Computed values

## PtRuCuAl3 (space group Pmm2, #25)
hybrid DFT (HSE06) results
formation energy: -0.27 eV/atom

## TiZn2Si (space group P4/mmm), +2% biaxial strain in the (001) plane, other dimensions held
HSEsol results
density of states within about 0.2 eV of the Fermi level: 0.206 states/eV per atom
mean Fermi velocity: 8.614 10⁵ m/s
energy relative to the unstrained cell: 11.48 meV/atom
mean in-plane stress, positive in tension: 6.264 GPa

## K2AgIrCl6 (space group P-3m1)
DFT (r2SCAN) results
electron effective mass: 1.21 m_e

## NbRu2Cu (space group Fm-3m, #225)
hybrid DFT (HSE06) results
lowest optical phonon at the zone centre (negative if imaginary): 153.0 cm⁻¹

## Li2In (space group I4/mmm, #139)
OFR2 results
density of states within about 0.2 eV of the Fermi level: 0.252 states/eV per atom
mean Fermi velocity: 10.16 10⁵ m/s

## FeS (space group P4/nmm, #129), ε_[100] = +2%, uniaxial
HISS results
calculated band gap: 0.00 eV
expt.: unstrained FeS (phase not stated): band gap = 0.1 eV

## MgCdZn3Te5 (space group R3m, #160)
DFT (PBEsol) results
hole mass (harmonic mean over directions): 0.257 m_e
shear modulus (Hill average): 17.89 GPa
Young's modulus (Hill average): 47.32 GPa
elastic constant C11: 69.27 GPa
elastic constant C12: 33.14 GPa

## Zn2PBr (space group I-42d, #122)
PET-OMat-S (machine-learned potential) results
volume: 24.4 Å³/atom

## YCuSnS3 (space group P2_1/m, #11)
DFT (r2SCAN) results
bulk modulus: 44 GPa

## Rb2BaSrI6 (space group R3, #146)
DFT (r2SCAN) results
volume: 53.0 Å³/atom

## Al4N3P (space group P-43m), at 12 GPa
PET-OMat-S (machine-learned potential) results
mean lattice thermal conductivity at 300 K: 66.71 W/(m K)
mean lattice thermal conductivity at 300 K with a single isotope of each element: 66.73 W/(m K)

## LaSF (space group R-3m, #166)
DFT (r2SCAN) results
static dielectric constant: 14.2

## BaSr3Cl4F4 (space group I4mm, #107)
hybrid DFT (HSE06) results
calculated smallest direct gap: 5.637 eV
elastic constant C11: 94.37 GPa
elastic constant C12: 21.12 GPa
elastic constant C13: 24.25 GPa
elastic constant C33: 77.38 GPa
elastic constant C44: 14.09 GPa

## Sc2PdCuAl4 (space group Amm2, #38), in the Y2PdCuAl4 lattice
DFT (PBEsol) results
resistivity at 300 K: 31.7 μΩ cm

## K2Li2SnTe4 (space group Fmm2, #42)
DFT (r2SCAN) results
hole mass (harmonic mean over directions): 0.705 m_e

## Ba2CdO3 (space group P-3m1)
DFT (LDA) results
hole mass (harmonic mean over directions): 0.933 m_e
shear modulus (Hill average): 27.21 GPa
Young's modulus (Hill average): 74.98 GPa
elastic constant C11: 133.1 GPa
elastic constant C12: 99.02 GPa

## La3LuS6 (space group P3m1)
PET-OMAD-S+D3(BJ) (machine-learned potential) results
remark: doubtful: it relaxed to a cell whose proportions differ from the given one's by over 8%
lowest optical phonon at the zone centre (negative if imaginary): 43.78 cm⁻¹

## SiGe3N4O2 (space group P1)
DFT (PBEsol) results
mean electronic relative permittivity: 3.940
long-wavelength refractive index (mean over directions): 1.985

## Cd2HgZn3S6 (space group P3m1), -2% biaxial strain in the (10-10) plane
hybrid DFT (HSE06) results
calculated band gap: 1.91 eV

## In3SbSe2 (space group Immm, #71), at 0.5 GPa
DFT (r2SCAN) results
volume: 25.9 Å³/atom

## Sr2BiO2 (space group I4/mmm, #139)
hybrid DFT (HSE06) results
remark: without LO-TO splitting
highest zone-center phonon: 394 cm-1

## CaLaAgSe3 (space group P2_1/m, #11)
DFT (PBEsol) results
hole mass (harmonic mean over directions): 0.550 m_e
shear modulus (Hill average): 27.98 GPa
Young's modulus (Hill average): 70.77 GPa
Poisson's ratio (Hill average): 0.265
longitudinal speed of sound in a polycrystal: 3.893 km/s

## MgCdZn3Se5 (space group R3m, #160)
DFT (LDA) results
volume: 23.7 Å³/atom

## Zr2SiPTe2 (space group P-4m2, #115)
HSE06+D3(BJ) results
density of states within about 0.2 eV of the Fermi level: 0.192 states/eV per atom
shear modulus (Hill average): 54.56 GPa
Young's modulus (Hill average): 130.6 GPa
elastic constant C11: 199.2 GPa
elastic constant C12: 42.69 GPa
elastic constant C13: 44.39 GPa

## HfTiCSb (space group P6_3mc, #186)
DFT (LDA) results
formation energy: -0.81 eV/atom

## AlB4N5 (space group I-4, #82), at 2 GPa
DFT (r2SCAN) results
calculated band gap: 4.51 eV

## TiCu3 (space group Pm-3m, #221), in the TiPd3 lattice
DFT (LDA) results
remark: without LO-TO splitting
highest zone-center phonon: 178 cm-1

## SnGeSi4 (space group Imm2, #44)
DFT (PBEsol) results
remark: without LO-TO splitting
highest zone-center phonon: 457 cm-1

## Ni4AuSn3 (space group P4/mmm, #123), in the Ni4AuGa3 lattice
DFT (r2SCAN) results
density of states within about 0.2 eV of the Fermi level: 0.353 states/eV per atom

## Cs4BeP2 (space group R-3m, #166)
DFT (LDA) results
volume: 36.7 Å³/atom

## MgY2ScN (space group P4/mmm, #123)
SCAN+rVV10 results
density of states within about 0.2 eV of the Fermi level: 0.568 states/eV per atom

## Li2MgCdBiSb (space group Pmm2, #25), shear strain of +3.6% between the [001] and [100] directions
PET-MAD-S 1.6 (machine-learned potential) results
energy relative to the unstrained cell: 3.039 meV/atom
shear stress: 1.057 GPa